DFT results

crystal & space group & case & functional & result \\
\hline
lanthanum scandium aluminum oxide (La2ScAlO6) & I4/m, no. 87 & (001) plane strained biaxially by +3%, remaining dimensions unchanged & r²SCAN & elastic strain energy 24.09 meV per atom; mean in-plane stress (negative in compression) 10.23 GPa \\
lithium thallium bromide (LiTlBr2) & P4/mmm, no. 123 & - & HSE06@PBE & calculated band gap 2.46 eV \\
Pb2ZrTiO6 (PZT 50/50) & I4mm, no. 107 & biaxially strained by -1.6% in the (001) plane & r²SCAN & unit-cell parameter a 5.602 angstrom; ρ 7.947 g/cm³; mean distance to the closest neighbouring atom 2.036 angstrom \\
Al2PAs & R3m & - & SevenNet-0+D3(BJ) (machine-learned potential) & average volume per atom 21.5 Å³/atom \\
Ca2SbH & P-6m2 & at 6 GPa & r²SCAN & calculated band gap 1.63 eV \\
hafnium titanium carbide (Hf4TiC5) & Immm, no. 71 & (100) plane strained biaxially by +1.6%, remaining dimensions unchanged & r²SCAN & D(E) averaged from about 0.2 eV below to about 0.2 eV above E_F 0.124 states/eV per atom; elastic strain energy 11.60 meV per atom; mean in-plane stress (negative in compression) 9.471 GPa \\
indium gallium selenide (InGa7Se8) & P3m1, no. 156 & - & RPBE+D3 & conduction-band effective mass 0.13 mₑ \\
LaYO3 (lanthanum yttrium oxide) & P3m1, no. 156 & biaxially strained by +4.5% in the (10-10) plane & PBE & harmonic mean of the directional hole effective masses 1.829 mₑ; elastic strain energy 10.93 meV per atom; mean in-plane stress (negative in compression) 2.484 GPa \\